At the r²SCAN shifted to the HSE06 gap level, ZnCuP₂O₇ in P2₁/c shows a long-wavelength refractive index of 1.71, an optical dielectric constant of 2.91, a refractive index n (λ = 589 nm) of 1.73, a long-wavelength Δn of 0.102, an optical birefringence at 589 nm of 0.115 and a V_d of 45.
According to r2SCAN meta-GGA, InPtAu₂ in P4/mmm has a G-modulus of 14.2 GPa, a Young's modulus E of 41.3 GPa, a Poisson's ratio σ of 0.46, a D_calc of 16.7 g/cm^3, a bulk modulus of elasticity of 159 GPa and a Ranganathan–Ostoja-Starzewski anisotropy index of 1.9.